First-principles data

r²SCAN run on Ir3LuRa4O12 [R-3m] finished: volume = 15.0 Å³ per atom
r²SCAN run on Ce2UN4 [Pbam] finished: volume = 15.4 Å³ per atom